According to PBEsol, In₇As₂Sb₅ in R3m, No. 160 has a formation energy of -0.09 eV per atom.

According to PBEsol, ScCuSi in P63/mmc has an elastic constant C33 of 123.4 GPa, an elastic constant C44 of 78.70 GPa, a Poisson's ratio (Hill average) of 0.237, a longitudinal speed of sound in a polycrystal of 6.588 km/s, a transverse speed of sound in a polycrystal of 3.866 km/s and an elastic Debye temperature of 512.6 K.

At the PET-OMat-S (machine-learned potential) level, Cu2SiO4 in I-42d shows a lowest optical phonon at the zone centre (negative if imaginary) of 67.90 cm⁻¹.

At the PET-OMAD-S (machine-learned potential) level, Zr₃VC₄ in Cmmm, No. 65 (remark: without LO-TO splitting) shows a highest zone-center phonon of 737 cm⁻¹.

According to HSE06, HfIr2Ga in I4/mmm (remark: without LO-TO splitting) has a highest zone-center phonon of 201 cm⁻¹.

According to PBEsol, CaZnBr2 in R-3m has a lowest optical phonon at the zone centre (negative if imaginary) of -26.18 cm⁻¹, a mean electronic relative permittivity of 3.443, a long-wavelength refractive index (mean over directions) of 1.855 and a birefringence (extraordinary less ordinary index) of -0.131.

According to r2SCAN0, ordered AlP₀.₅Sb₀.₅ in Pmc2₁, No. 26 has a theoretical smallest direct gap of 2.340 eV.

According to HSE06, CaSnSe₂ in R3̄m, No. 166 has a theoretical smallest direct gap of 1.431 eV.

According to r2SCAN, La₂InCuSi₂ in P6̄m2, No. 187 (remark: doubtful) has a Drude plasma energy (along c) of 1.059 eV.

According to HSE06, CaCu₂Ge₂ in I4/mmm, No. 139 (remark: doubtful: it includes the strain energy of another functional's geometry) has a formation energy of -0.38 eV per atom.

At the PBEsol level, ordered Mg₀.₅Hg₀.₅S in C2/m, No. 12 shows a theoretical smallest direct gap of 2.003 eV.

According to r2SCAN, L10 NiFe in P4/mmm (+1.5% biaxial strain in the (110) plane) has a density of states within about 0.2 eV of the Fermi level of 0.617 states/eV per atom, a spin polarisation near the Fermi level of -51.72 % and a largest spin moment on one atom of 2.963 μB. Experiment gives unstrained Fe0.5Ni0.5 (alloy, Fm-3m) an ordered moment of 2.6 μB (for Fe, neutron diffraction and magnetometry).

According to HSEsol, Al₂BiSbTe₄ in P2/m, No. 10 (P = 3 GPa) has a density of states within about 0.2 eV of the Fermi level of 0.360 states/eV per atom.

According to optB88-vdW, Ge₄P₅N₃ in R3, No. 146 has a formation energy of 0.16 eV per atom.

At the PBEsol level, La₂AgSi in Fm3̄m, No. 225 shows a density of states within about 0.2 eV of the Fermi level of 0.939 states/eV per atom, a mean Fermi velocity of 2.581 10⁵ m/s, a shear modulus (Hill average) of 19.95 GPa, a Young's modulus (Hill average) of 54.23 GPa, an elastic constant C11 of 80.93 GPa and an elastic constant C12 of 55.88 GPa.

According to AM05, ordered Ge₀.₅Si₂.₅C in Pmm2, No. 25 (+3.6% strain along [100], no Poisson relaxation) has a density of states within about 0.2 eV of the Fermi level of 0.106 states/eV per atom, an energy relative to the unstrained cell of 8.322 meV/atom and a uniaxial stress, positive in tension of 5.655 GPa.